Q: What does r²SCAN give for the (010) surface of MnFe2Sn3 (Cmmm)?
A: The surface energy is 1.03 J/m2.

Task: estimate the LDA result for Sn3Ga5In7Zr5 (111) (F222).
Answer: surface energy 1.25 J/m2